Computed values

## AlIn$_4$AsSb$_4$ in R3m, -1.5% biaxial strain in the (0001) plane
GGA-PBEsol results
energy relative to the unstrained cell: 4.526 meV/atom
mean in-plane stress, positive in tension: -1.518 GPa

## LiAgC2 in P-6m2, -1.5% biaxial strain in the (0001) plane
MACE-MPA-0 (machine-learned potential) results
energy relative to the unstrained cell: 2.964 meV/atom
mean in-plane stress, positive in tension: -1.757 GPa

## ZnMgO$_2$ in P3m1, -1.5% uniaxial strain along [11-20]
PET-OMAD-S (machine-learned potential) results
energy relative to the unstrained cell: 0.985 meV/atom
uniaxial stress, positive in tension: -1.797 GPa

## Ga$_2$In$_2$BAs$_5$ in Cm, -1% uniaxial strain along [100]
GGA-PBEsol results
energy relative to the unstrained cell: 0.894 meV/atom
uniaxial stress, positive in tension: -1.236 GPa

## Rh$_2$UGe$_2$ in I4/mmm, +2.4% uniaxial strain along [100]
MACE-MPA-0 (machine-learned potential) results
energy relative to the unstrained cell: 4.201 meV/atom
uniaxial stress, positive in tension: 3.178 GPa

## WAu5 in P-62m, -1.2% biaxial strain in the (0001) plane
EAM (force field) results
energy relative to the unstrained cell: 3.595 meV/atom
mean in-plane stress, positive in tension: -2.851 GPa

## Sn$_2$CrO$_6$ in P4$_2$/mnm, -1.6% uniaxial strain along [110]
MACE-MPA-0 (machine-learned potential) results
energy relative to the unstrained cell: 2.427 meV/atom
uniaxial stress, positive in tension: -4.464 GPa

## TiGeSe in P4/nmm, +1% uniaxial strain along [100]
GGA-PBEsol results
energy relative to the unstrained cell: 0.838 meV/atom
uniaxial stress, positive in tension: 1.895 GPa

## AlCuAgNi in Pmmm, +2% biaxial strain in the (001) plane
r²SCAN results
remark: doubtful
energy relative to the unstrained cell: 6.477 meV/atom

## Zn$_2$Hg$_3$Se$_5$ in Cm, +1% uniaxial strain along [100]
PET-MAD-S 1.6 (machine-learned potential) results
energy relative to the unstrained cell: 0.752 meV/atom
uniaxial stress, positive in tension: 0.778 GPa

## GaZr$_3$N in Cmcm, -1% uniaxial strain along [001]
PET-OMAD-S (machine-learned potential) results
energy relative to the unstrained cell: 1.151 meV/atom
uniaxial stress, positive in tension: -2.161 GPa

## SnGe$_5$Se$_{12}$ in C2, +2% uniaxial strain along [100], other dimensions held
MACE-MPA-0+D3(BJ) (machine-learned potential) results
energy relative to the unstrained cell: 1.480 meV/atom
uniaxial stress, positive in tension: 0.817 GPa

## CdHg4Se5 in I-4, -4.5% biaxial strain in the (001) plane, other dimensions held
PET-MAD-S 1.6+D3(BJ) (machine-learned potential) results
energy relative to the unstrained cell: 36.25 meV/atom
mean in-plane stress, positive in tension: -4.426 GPa

## kesterite-type copper zinc tin selenide, +2.25% biaxial strain in the (110) plane, other dimensions held
PET-OMat-S+D3(BJ) (machine-learned potential) results
energy relative to the unstrained cell: 10.12 meV/atom
mean in-plane stress, positive in tension: 2.992 GPa

## SiP2O6F2 in P-3, +1.5% biaxial strain in the (0001) plane, other dimensions held
MACE-MPA-0+D3(BJ) (machine-learned potential) results
energy relative to the unstrained cell: 2.198 meV/atom
mean in-plane stress, positive in tension: 1.881 GPa

## Al$_5$In$_2$As$_4$Sb$_3$ in R3m, +0.75% uniaxial strain along [0001]
SOGGA results
energy relative to the unstrained cell: 0.444 meV/atom
uniaxial stress, positive in tension: 0.726 GPa

## dibarium silicate in P2$_1$/m, -2.4% biaxial strain in the (100) plane
MACE-MPA-0+D3(BJ) (machine-learned potential) results
energy relative to the unstrained cell: 5.780 meV/atom
mean in-plane stress, positive in tension: -2.183 GPa

## Heusler SnCo$_2$Mn, +2% uniaxial strain along [110]
PET-OMat-S (machine-learned potential) results
energy relative to the unstrained cell: 3.545 meV/atom
uniaxial stress, positive in tension: 4.231 GPa

## In$_4$BNP$_4$ in R3m, -3.6% uniaxial strain along [0001]
PET-OMat-S+D3(BJ) (machine-learned potential) results
energy relative to the unstrained cell: 12.56 meV/atom
uniaxial stress, positive in tension: -5.340 GPa

## Ag7Cu in R-3m, -3% biaxial strain in the (0001) plane, other dimensions held
MEAM (force field) results
energy relative to the unstrained cell: 26.83 meV/atom
mean in-plane stress, positive in tension: -9.630 GPa

## SrBaNa$_2$B$_2$O$_6$ in Cm, -1% biaxial strain in the (100) plane
GGA-PBEsol results
energy relative to the unstrained cell: 1.365 meV/atom
mean in-plane stress, positive in tension: -1.485 GPa

## Fe$_5$Hf in F-43m, -2% biaxial strain in the (001) plane
DFT-LDA results
energy relative to the unstrained cell: 10.07 meV/atom
mean in-plane stress, positive in tension: -6.540 GPa

## IrCr$_2$ in Cmcm, +3% biaxial strain in the (001) plane, other dimensions held
GGA-PBEsol results
energy relative to the unstrained cell: 39.18 meV/atom
mean in-plane stress, positive in tension: 15.98 GPa

## CaSrNaKI$_6$ in R3, -2% uniaxial strain along [11-20]
GGA-PBEsol results
energy relative to the unstrained cell: 0.631 meV/atom
uniaxial stress, positive in tension: -0.221 GPa